Computed values

CaAs2(010) surface (Pnma), 9.4 Å film | r²SCAN | γ_surf: 0.5 J m⁻²
Pb3CdTe4 (Cmmm) | DFT-LDA | average volume per atom: 31 Å^3/atom